{"formula": "monoclinic NaPb₂Mn₂V₃O₁₂", "sg": "C2/c, #15", "xc": "r2SCAN+U", "shear modulus [GPa]": 35, "Young's modulus [GPa]": 93}
{"formula": "CrSi2-type tantalum digermanide", "xc": "DFT (r2SCAN)", "shear modulus [GPa]": 118, "Young's modulus [GPa]": 284}